Crystal & Symmetry & Case & Method & Remark & Theoretical E$_{gap}$ [eV] & experiment \\
\hline
PtRb$_3$H$_5$ & P4/mbm & - & HSE06 & - & 3.7 & - \\
K$_4$SeBr$_2$ & R$\bar{3}$m & - & r²SCAN+rVV10 & - & 2.4 & - \\
AlZnNa$_3$S$_4$ & I4$_1$cd & - & r²SCANh & - & 4.0 & - \\
RaTe$_2$ & C2/c & - & HSE06 & - & 1.0 & - \\
BeBaAsH & P3m1 & - & PBE & - & 1.5 & - \\
Co21Ir2Pt6 & C2/m & - & r2SCAN & - & 0.0 & - \\
BaTe2 & I4/mcm & - & PBE & - & 0.4 & - \\
SnMnCs$_2$Te$_4$ & Fddd & - & PBE & - & 0.8 & - \\
TaSiCl$_8$ & C2/m & - & HSE06 & - & 2.2 & - \\
BaPtF6 & R-3 & - & GW (G₀W₀@HSE06) & - & 7.4 & - \\
CsHAs$_2$O$_6$ & I$\bar{4}$ & - & HSE06 & - & 5.5 & - \\
zircon-type TmPO$_4$ & - & - & r2SCAN & 4f levels left out & 7.0 & - \\
MoBeN$_2$ & P6$_3$mc & - & HSE06 & - & 1.7 & - \\
PtZrSi & Pnma & - & PBE & - & 0.0 & - \\
ScRbO$_2$ & R$\bar{3}$m & - & r²SCAN+rVV10 & - & 3.8 & - \\
Ba3La2As4 & Cmcm & no spin & r²SCAN+rVV10 & - & 0.5 & - \\
LiTl2Br3 & Cmcm & - & HSE06 & - & 3.3 & - \\
BeLi$_2$F$_4$ & Pnma & - & r²SCAN+rVV10 & - & 9.5 & - \\
IrRhTe$_4$ & Pmn2$_1$ & - & HSE06 & - & 0.0 & - \\
HgCa$_2$F$_6$ & R$\bar{3}$m & - & HSE06 & - & 4.6 & - \\
InLiCs$_2$F$_6$ & Fm$\bar{3}$m & start: r²SCAN & GW (G₀W₀@r²SCAN) & - & 9.8 & - \\
LiF & - & - & HSE06 & - & 11.5 & band gap = 13.6 eV (direct) \\
NaCl-type ThN & - & - & r²SCANh & - & 0.0 & - \\
Ir3TeBr7 & R3m & - & HSE06 & - & 2.0 & - \\
CuNaS & P6$_3$/mmc & - & DD-r²SCANH with spin-orbit coupling & - & 1.9 & - \\
CaLiC$_2$N & Cm & - & r²SCAN+rVV10 & - & 2.4 & - \\
Sn$_3$AgSbTe$_5$ & Cm & - & HSE06 & - & 0.2 & - \\
Pb$_2$YLi & P4/nmm & - & r2SCAN & - & 0.0 & - \\
Cu2B2S3 & C2/m & - & PBE & - & 0.9 & - \\
Li$_{47}$N$_{11}$Te$_7$ & Cm & - & HSE06 & - & 3.1 & - \\
Pt4Se3Cl2 & P-3m1 & - & r²SCAN+rVV10 & - & 0.0 & - \\
RuPI & P2$_1$3 & - & HSE06 & - & 0.8 & - \\